First-principles data

r2SCAN ΔSCF on r2SCAN+rVV10 geometries run on α-quartz SiO2(0001) with 9.7 geminal silanols per nm², surface Si atom (bonded to 3 O, and to S of the adsorbate; 1.0 Å below the adsorbate-free surface's top heavy atom) beside reacted atomic S (turned into HOS (with OH from the slab, on Si)), coverage 0.70 per nm² (remark: its lab check passed, but had no case like this; other products may be lower) finished: Si 2p3/2 core-level binding energy (CLBE, from the surface's pre-adsorption vacuum level, aligned to one measured peak) = 108.24 eV, binding energy offset of the silicon 2p3/2 photoemission peak from the substrate's own peak = -0.45 eV, initial-state Si 2p3/2 chemical shift referenced to the substrate signal = -0.17 eV, Si 2p3/2 core-level shift from the substrate line (final-state part only) = -0.28 eV
r2SCAN on r2SCAN+rVV10 geometries run on hydroxylated m-HfO₂(001) slab with 7.6 bridge-bonded OH per nm² of surface, Hf atom (in C7H11HfN; bonded to N and 5 C, and to 3 O of the surface) of the adsorbed product of the step O-H* + O-Hf(C5H5)(NMe2)2* → (O)2Hf(C5H5)(NMe2)* + HNMe2 (earlier: HfCp(NMe2)3 binds at O-H and loses NMe2 as HNMe2), θ = 0.95 nm⁻² (remark: the product may have lower forms) finished: Bader charge on Hf in the ground state = 2.44 e, Bader charge on core-ionised Hf, counting the hole's positive charge = 2.47 e, gain in QTAIM electron population of the adsorbate due to the core hole (exaggerates the charge transfer) = 0.47